Computed values

According to PBEsol on HSE06 geometries, Ga on Al's site next to a vacancy of Al in wurtzite AlN (P63mc) (charge 0, spin 3/2, about Cs symmetry, nucleus: N with 3 Al at 1.86 Å, 3.37 Å from the atom with the most spin) has an isotropic ¹⁴N hfcc of 7.40 MHz, a ¹⁴N dipolar HFCC A_dip (A∥ = A_iso + 2A_dip) of 8.11 MHz, a CQ(¹⁴N) of 3.44 MHz and a Voronoi atomic spin population ρ of 0.547 electrons.
At the r²SCAN level, layered hexagonal (held flat) GaN with Be on 12.5% of the cation sites and Si on 12.5% of the cation sites (stress-free, one quasi-random Ga36Be6Si6N48 cell) (remark: not checked against measurements) shows a relative energy (wurtzite phase = 0) of 471.6 meV per formula unit.
According to ωB97X-D3(BJ), the gas-phase abstraction Mo(PhEt)2 + OH → Mo(cyclo[C(CH2CH2)CHCHCHCHCH])(PhEt) + H2O (PhEt: ethylbenzene) has a Mo Hirshfeld charge (first product) of 0.24 e, an O-H distance (new bond, second product) of 0.96 Å, a Mayer's bond order for the new oxygen-hydrogen bond in the second-listed product of 1.00 and a charge on the oxygen centre in the second product by Hirshfeld partitioning of -0.33 e.
According to HSE06, the (Te_As + Zn_Ga) complex in zinc blende GaAs (F-43m) (ground-state structure at each charge state q) has a ΔEf (q = 0) at a hydrostatic volume change ΔV/V0 = -1.5% of 78 meV, a ΔEf (q = 0) at a hydrostatic volume change ΔV/V0 = +1.5% of -76 meV, a change in defect formation energy at -2% biaxial strain in the (001) plane, most favorable orientation, charge state 0 of 115 meV, a change in defect formation energy at +2% biaxial strain in the (001) plane, most favorable orientation, charge state 0 of -120 meV, a formation enthalpy change of the defect in charge state 0 with uniaxial loading along [110] to -1% strain, preferred orientation of 26 meV and a formation enthalpy change of the defect in charge state 0 with uniaxial loading along [110] to +1% strain, preferred orientation of -32 meV.